Q: What does DFT-HSE06 give for β-NaFeO2-type zinc germanium nitride?
A: The theoretical band gap is 3.26 eV.
In experiments on it, the band gap is 3.3 eV (orthorhombic).

Task: estimate the HISS result for a (10-11) slab of Ti7Ni6 intermetallic (R-3m, #166) (12.3-Å-thick slab) (remark: doubtful: it includes the strain energy of another functional's geometry).
Answer: surface energy γ 2.32 J/m2

Q: What does DFT-PBEsol give for a Cu-for-Pd substitution in Nb6VPd intermetallic (I4/mmm, #139) (1-in-4 replacement)?
A: The substitutional energy is 1.04 eV.

Q: What does DFT-r2SCAN give for a (10-10) slab of LaPdSn intermetallic (P-62m, #189) (19.7-Å-thick slab)?
A: The surface energy γ is 1.12 J/m2.

Q: What does MS-PBEl give for a two-dimensional crystal of zirconium rhenium selenide (ZrReSe4) (C2/m, #12) (2 monolayers) (remark: doubtful: the cells may differ in a second way, such as a distortion that only some of them made, so their differences needn't come from the stated change)?
A: The density of states within about 0.2 eV of the Fermi energy is 0.367 states/eV per atom.

Q: What does AM05 give for ytterbium cobalt nickel silicide (Yb2Co3NiSi4) (C222, #21) (remark: doubtful: it includes the strain energy of another functional's geometry)?
A: The E_mix (ref. YbNi2Si2 and YbCo2Si2, both I4/mmm) is 6.929 meV per atom.

Task: estimate the DFT-r2SCAN result for a neutral As-on-Rh antisite defect in zirconium rhodium arsenide (ZrRhAs) (P31m, #157) (27-atom simulation cell, with respect to the elemental phases).
Answer: defect formation enthalpy ΔH_f 2.39 eV

Task: estimate the DFT-HSE06 result for the neutral Ga vacancy in tantalum gallium nitride (Ta4Ga2N) (Pbam, #55) (28-atom simulation cell, with respect to the elemental phases) (remark: doubtful: it includes the strain energy of another functional's geometry).
Answer: defect formation enthalpy ΔH_f 3.38 eV

Task: estimate the SevenNet-0+D3(BJ) (machine-learned potential) result for a Li-for-Pt substitution in cesium platinum hydride (Cs3PtH5) (P4/mbm, #127) (1-in-4 replacement).
Answer: substitutional energy 1.79 eV

Q: What does DFT-HSE06 give for the (110) surface of NiFe (I41/amd) (9.9 Å film) (remark: doubtful: it includes the strain energy of another functional's geometry)?
A: The surface energy γ is 2.02 J/m2.

Task: estimate the DFT-PBEsol result for RhPdAs (P-62m).
Answer: volume per atom 14.5 Å³/atom

Q: What does EAM (force field) give for a (010) slab of PtPd5 intermetallic (C2/m, #12) (12.4-Å-thick slab)?
A: The surface energy γ is 1.82 J/m2.